DFT results

According to PBEsol+SOC, As_S (site 4 of 5) in ordered ZrSnS2.5Se1.5 (P3m1) (1 in every 20 substituted) (remark: doubtful: the moment doesn't fit the electron count, so bands are partly filled on this k-mesh) has a total spin magnetic moment of the cell of 0.567 μB, a largest local spin magnetic moment μ_spin of 0.121 μB and a maximum absolute local orbital moment of 0.005 μB.
At the DFT-HSE06 level, the (0001) surface of β-Ge3N4 (P63/m) (7.7 Å film) shows a surface energy of 2.3 J m⁻².
At the DFT (LDA) level, B_C (site 2 of 5) in ordered Sn0.2Si0.8C (Cm) (1 in every 15 substituted) (remark: doubtful: it includes the strain energy of another functional's geometry) shows a substitution energy of 1.5 eV.
According to rev-vdW-DF2, neutral Hf_Ru in Hf2RuGe2 (P4/mbm) (30-atom host supercell, chemical potentials taken from the elemental phases) (remark: doubtful: it includes the strain energy of another functional's geometry) has an energy of formation of 1.9 eV.
According to DFT (LDA), Cd_Ge in wurtzite-derived magnesium germanium nitride (1 in every 8 substituted) has a total spin magnetic moment of the cell of 2 μB and a largest local spin magnetic moment μ_spin of 0.444 μB.
According to PET-OMAD-S (machine-learned potential), CaLa2Pd2 (P4/mbm) has a G_VRH of 16.85 GPa, an aggregate Young's modulus Y (VRH) of 45.91 GPa, an elastic stiffness constant C11 of 66.71 GPa, an elastic stiffness constant C12 of 45.41 GPa, an elastic stiffness constant C13 of 49.84 GPa and an elastic stiffness constant C33 of 80.97 GPa.
At the DFT-PBEsol level, a neutral Al vacancy in TiAuAl2 (P4/mmm) (32-atom cell) shows a D(E) averaged from about 0.4 eV below to about 0.4 eV above E_F of 0.544 states/eV per atom.
At the DFT-r2SCAN level, Cu2InSe2S (Cc) shows a minimum atomic pair distance r_min of 2.256 Å.
At the PBEsol0 level, Ca4Ag4BiSb3 (Pm) shows an alloy formation enthalpy from the Pnma parent compounds CaAgSb and CaAgBi of 1.122 meV/atom.
According to r2SCAN+rVV10, Sn_Si in strontium orthosilicate (Fddd) (1 in every 6 substituted) has a substitution energy of 5.3 eV.
At the DFT-HSE06 level, Sb_Sn in Zr6PdSn2 (P31m) (1 in every 6 substituted) shows a substitution energy of -0.8 eV.
According to HSE03, the (010) surface of Au4InSn2 (Pbam) (15.6 Å film) (remark: doubtful: it includes the strain energy of another functional's geometry) has a surface energy of 0.6 J m⁻².
According to DFT-r2SCAN, CoBiAsO5 (P-1) has a largest local spin magnetic moment μ_spin of 2.629 μB.
At the HSE12 level, TlHfSe2Cl (P2_1/m) shows an electron band mass of 0.75 m_0.
At the v2-sregTM level, neutral Va_Pd in PdNF (P-1) (simulation box of 36 atoms) shows a D(E) averaged from about 0.4 eV below to about 0.4 eV above E_F of 0.231 states/eV per atom.
According to DFT-HSE06, the (110) surface of Fe2Al (I41/amd) (6.3 Å film) has a calculated band gap E_g of 0.0 eV.